Calculated properties

HSE06 run on Ti₂Ru₅Al₃(110) (P2/m), 11.1 Å thick film finished: density of electronic states g(E) within roughly 0.2 eV on either side of the Fermi level = 0.309 states/eV per atom
LDA run on Mg₃RhPt₂(101̄0) (P3̄m1), 3.8 Å thick film (remark: doubtful) finished: density of electronic states g(E) within roughly 0.2 eV on either side of the Fermi level = 0.798 states/eV per atom
r²SCAN+SOC run on ScRu₂Ga₂(100) (P4/mbm), 3.5 Å thick film finished: density of electronic states g(E) within roughly 0.2 eV on either side of the Fermi level = 0.550 states/eV per atom
PBEsol run on CrCo₂(010) (Cmcm), 19.1 Å thick film finished: density of electronic states g(E) within roughly 0.2 eV on either side of the Fermi level = 1.151 states/eV per atom, spin polarization P close to the Fermi level = -5.68 %, largest single-site spin moment (m_max) = 1.022 Bohr magnetons
rVV10 run on Cr₂PdTe₆ (P3̄1m), nanosheet, 1 ML finished: density of electronic states g(E) within roughly 0.2 eV on either side of the Fermi level = 0.419 states/eV per atom, spin polarization P close to the Fermi level = 49.31 %, largest single-site spin moment (m_max) = 2.805 Bohr magnetons
LDA run on Pt₂CuGa(100) (I4/mmm), 7.9 Å thick film finished: density of electronic states g(E) within roughly 0.2 eV on either side of the Fermi level = 0.417 states/eV per atom
r2SCAN run on anti-ThCr2Si2-type Gd₂BiO₂(100), 3.9 Å thick film (remark: doubtful) finished: density of electronic states g(E) within roughly 0.2 eV on either side of the Fermi level = 0.274 states/eV per atom, spin polarization P close to the Fermi level = -73.93 %
r2SCAN run on Co₄Pd₃(010) (Immm), 8.8 Å thick film finished: density of electronic states g(E) within roughly 0.2 eV on either side of the Fermi level = 0.801 states/eV per atom, spin polarization P close to the Fermi level = -61.84 %, largest single-site spin moment (m_max) = 2.150 Bohr magnetons
r2SCAN run on MnCr2TeO8 (Cmmm), (100) surface, 9.5 Å film (remark: not the ground state) finished: density of electronic states g(E) within roughly 0.2 eV on either side of the Fermi level = 0.220 states/eV per atom, spin polarization P close to the Fermi level = 100 %, largest single-site spin moment (m_max) = 2.811 Bohr magnetons
r²SCAN+rVV10 run on Co₂Pd₃Ni₄(110) (C2/m), 10.2 Å thick film finished: density of electronic states g(E) within roughly 0.2 eV on either side of the Fermi level = 0.960 states/eV per atom, spin polarization P close to the Fermi level = -74.27 %, largest single-site spin moment (m_max) = 2.233 Bohr magnetons
r2SCAN run on Ru₄Ni(001) (Immm), 13.1 Å thick film finished: density of electronic states g(E) within roughly 0.2 eV on either side of the Fermi level = 1.050 states/eV per atom
HSE06 run on Ti₄MoCo₃(110) (P4/mmm), 6.4 Å thick film finished: density of electronic states g(E) within roughly 0.2 eV on either side of the Fermi level = 0.609 states/eV per atom
r2SCAN run on Pd₆Ge₂As(101̄0) (P6̄2m), 17.8 Å thick film finished: density of electronic states g(E) within roughly 0.2 eV on either side of the Fermi level = 0.237 states/eV per atom
MS-PBEl run on Mg₃Y₃PtPd₂(101̄0) (P6̄2m), 6.3 Å thick film finished: density of electronic states g(E) within roughly 0.2 eV on either side of the Fermi level = 0.782 states/eV per atom
r2SCAN run on Zr₂TiN(112̄0) (P6₃/mmc), 7.9 Å thick film finished: density of electronic states g(E) within roughly 0.2 eV on either side of the Fermi level = 0.880 states/eV per atom
r2SCAN run on Ir₃Ni (P6̄m2) finished: density of electronic states g(E) within roughly 0.2 eV on either side of the Fermi level = 1.336 states/eV per atom, mean magnitude of the group velocity on the Fermi surface = 3.508 10⁵ m/s